Simulation summary

formula, symmetry, case, method, result, experiment
PdSe2I6, P-1, -, optB86b-vdW, net magnetic moment 0.0 μB/atom, -
CaAg4MgO4, P-3m1, -, r²SCAN, computed band gap 0.0 eV, -
monoclinic FePdPt, C2/m, -, r²SCAN, shear modulus 72 GPa; Young's modulus 194 GPa, -
rhombohedral Ti2MoFe6, R-3m, "double counting: fixed, bands: pbesol, kelvin: 600", PBEsol+DMFT at 600 K with a fixed double counting, "magnetic ions' share of the states at the poorer edge of the gap by DMFT, taken as 0 if there is no gap or a wide band sets it 0.00 %", -
B-V2O5, C2/c, -, r²SCAN, bulk modulus 134 GPa, V2O5 (Pmmn): bulk modulus = 50 GPa
Ge2Si3Se5, P-4m2, -, r2SCAN+rVV10, net magnetic moment 0.0 μB/atom, -
triclinic (NO2)Zr6(SO4)5F15, P1, -, r²SCAN, formation energy -2.6 eV/atom, -
(001)-oriented orthorhombic LaAsS surface, Pnma, -, r2SCAN+rVV10, ionization energy 5.2 eV, -